[DFT-PBEsol] Sc4In4Te7Se (R3m): ΔE_mix vs. R3m ScInTe2 and R3m ScInSe2 = 2.918 meV/atom
[MACE-MPA-0 (machine-learned potential)] Sc4In4Te3Se5 (Cm) (remark: doubtful: the cell and its end members may not have kept one structure): ΔE_mix vs. R3m ScInTe2 and R3m ScInSe2 = 4.158 meV/atom